Q: What does rev-vdW-DF2//r2SCAN+rVV10 give for the reaction ZrI2* + 2 F* → Zr vacancy + ZrF2I2(g) at a top Zr atom (originally bonded to 6 F; already out on the surface, 6.4 Å from its lattice site) on fluorinated monoclinic ZrO2(-111) surface at a F coverage of 18.0 nm⁻² (1.33 nm² cell of a rebuilt version of the surface) (remark: not checked against measurements; a state may be metastable; the surface has many rebuilt forms, and lower ones may exist; the surface is metastable, as it has a lower form)?
A: The energy cost of releasing the etch product from the surface into the gas phase is 1.94 eV.

Q: What does rev-vdW-DF2 give for an ordered monolayer of the phosphonic acid C6H7O3P (R-PO(OH)2 → RPO3H* + ½ H2, R = phenyl) on pristine Al(111) (1-molecule cell, 3.63 molecules/nm²) (remark: this kind of calculation missed its lab check; such tilts were far too large)?
A: The angle between the chain axis and the surface normal is 36 degrees.

Q: What does r2SCAN with HSE06 band edges give for Si in an interstitial position (Si_i) in cubic Ga3AlP4 in P-43m, cubic (ordered alloy) (remark: a lower state may be missing; the guest may have taken a host atom's site; an unsure finite-size correction)?
A: The charge-state transition level (4+/2+) referenced to the VBM is 0.47 eV and the charge-state transition level (4+/2+) under the CBM is 1.81 eV.

Task: estimate the LAK on r2SCAN geometries result for an O atom (bonded to 2 In and 1 Ga; 3.31 Å from the defect) at interstitial H (charge -1; as a hydroxyl; nearest metals Ga at 2.4 Å, Ga at 2.4 Å, Ga at 2.5 Å, Ga at 2.7 Å and In at 2.9 Å) in amorphous InGaO_x (In/Ga = 1/2) (remark: such values missed their lab check; a learned potential made the glass; metals trap two of the electrons, and in HSE06 such forms are almost never as stable as charge +1; includes a lasting rearrangement of the glass).
Answer: ¹⁷O quadrupolar coupling constant C_Q 4.56 MHz

Q: What does r2SCAN+rVV10 give for acetic acid adsorbed on bare rutile GeO2(110) (coverage 0.93 per nm², reacted: split into C2H3O2 (on Ge) and H (on O), 1 O-H bond opened) (remark: depends on the slab's thickness; other products may be lower)?
A: The reactive chemisorption energy, gas-phase reference (negative = exothermic) is -2.71 eV.

Task: estimate the DD-PBE0 on HSE06 geometries result for substitutional Ni on the Zr site (Ni_Zr) in monoclinic zirconia (Q = 0, S = 1, ~C1) (remark: a lower, rearranged state exists).
Answer: net spin magnetization summed over all Ni sites 0.98 electrons, net spin magnetization summed over all O sites 1.04 electrons and net spin magnetization summed over all Zr sites -0.01 electrons

Task: estimate the RPBE on rescaled r2SCAN geometries result for Cl in an interstitial position (Cl_i) in hexagonal vanadium aluminum carbide (V2AlC) in P6_3/mmc, hexagonal (energetically preferred site, Cl with 3 Al and 2 V neighbors, referenced to Cl2 gas) (remark: not checked against measurements).
Answer: E_sol (no ZPE) 3.43 eV and solution energy including r2SCAN zero-point energy 3.47 eV

Q: What does ωB97M-V/SMD//B3LYP-D4 give for hydrolysis of the Si–O bond in Si(OH)3-OSn(OH)3 (tin silicate cluster model) by water in aqueous solution (associative mechanism, in pure water, 3 extra water molecules treated explicitly) (remark: this method missed its lab check; the metal has fewer neighbors than in many solids, so may react far more easily than its film; the metal may hold too few waters; forms with a further bridge, which can be much lower, were left out)?
A: The gas-phase electronic component of the free-energy barrier at 25 °C is 87.4 kJ mol⁻¹, the implicit-solvent correction to the activation free energy at 25 °C is -30.6 kJ mol⁻¹, the contribution of the zero-point energy change to the free energy of activation at 25 °C is -3.8 kJ mol⁻¹, the thermal enthalpy component of the free energy barrier at 25 °C is -4.9 kJ mol⁻¹ and the entropy term (-TΔS) of the free energy barrier at 25 °C is 10.4 kJ mol⁻¹.

Task: estimate the r2SCAN+rVV10//rev-vdW-DF2 result for Si2Cl6 on tetragonal MoSi2(112), Si-terminated, precovered with PF3 (3.2 nm⁻²) (1.24 nm² surface supercell) (remark: the same calculation in rev-vdW-DF2 missed its lab check on clean surfaces; an adsorbed state may be short-lived).
Answer: chemisorption or physisorption energy (negative if bound) -0.69 eV and coverage-induced change in adsorption energy from the clean surface (positive if weaker) -0.09 eV

Q: What does G0W0@ωB97X-D3(BJ)//ωB97X-D3(BJ) give for gaseous Mg(vinyl)2 (name: divinylmagnesium) (remark: not checked against measurements)?
A: The binding energy of occupied level 2, counted from the highest, with levels of like energy grouped is 9.8 eV, the binding energy of occupied level 3, counted from the highest, with levels of like energy grouped is 10.4 eV, the binding energy of occupied level 4, counted from the highest, with levels of like energy grouped is 13.4 eV, the binding energy of occupied level 5, counted from the highest, with levels of like energy grouped is 15.1 eV, the binding energy of occupied level 6, counted from the highest, with levels of like energy grouped is 18.2 eV and the binding energy of occupied level 7, counted from the highest, with levels of like energy grouped is 18.3 eV.

Q: What does PBE0-D3(BJ) on r2SCAN+rVV10 geometries give for the reaction Sn-O + H2O → Sn-OH + H-O of one molecule with one Sn-O bond in non-crystalline ZnSnO3 (one 2.02 Å bond, chosen for its low-lying saddle point, between the attacked Sn (bonded to 5 O) and the leaving O (bonded to 1 Zn and 2 Sn, at 117° and 141° to the bond)) (remark: barely checked against measurements; a learned potential made the glass; other bonds change too; probably about 0.2 eV too low, to judge by coupled cluster on molecules; the search is unsure in glasses with a metal; the energy may include a settling of the glass)?
A: The E(TS) − E(free molecule) − E(empty glass) is 0.27 eV.

Q: What does optB88-vdW//rev-vdW-DF2 give for SiHCl3 adsorbed on Si-terminated Mo3Si(110) precovered with 5.9 I per nm² (1.35 nm² cell) (remark: the same calculation in rev-vdW-DF2 missed its lab check on clean surfaces)?
A: The chemisorption or physisorption energy (negative if bound) is -0.41 eV.

Task: estimate the r2SCAN+rVV10 result for the Bi_6 cluster on W(110) with a 1/2 ML (2×1) O overlayer in threefold hollows (unreacted adsorbed state) (remark: this method missed its lab check; the flat form isn't level).
Answer: heaped or upright minus flat-lying energy difference 0.14 eV

Task: estimate the HSE06 result for a Si atom (bonded to 4 C at 1.87 to 1.93 Å; 3.0 Å from the defect's centre; 3.8 Å into the 4H-SiC from the interface) at a Si vacancy (charge +1; spin moment 1 μB; 2.2 Å into the 4H-SiC from the interface) in a stack of SiO2 on (11-20)-oriented SiC (4H polytype) (remark: one small model of the interface; includes a wider rearrangement of the stack; atoms move off their sites).
Answer: silicon partial atomic charge (IAO scheme, ground state) 1.05 e

Task: estimate the optB88-vdW//rev-vdW-DF2 result for Mo(NH3)(CO)5* dissociation to Mo(NH2)(CO)5* and H* on the Mo/N termination of β-Mo2N(001) (remark: the same calculation in rev-vdW-DF2 missed its lab check; only an estimate, as no saddle converged).
Answer: forward activation barrier from the adsorbed reactant 2.24 eV

Q: What does PBE0-D3(BJ)//ωB97X-D3(BJ) give for the gas-phase ion-pair formation e⁻ + InMe(NMe2) → InMe⁻ + NMe2⁺ (rearranged) + e⁻ (remark: not checked against measurements)?
A: The thermochemical threshold at 0 K is 6.69 eV.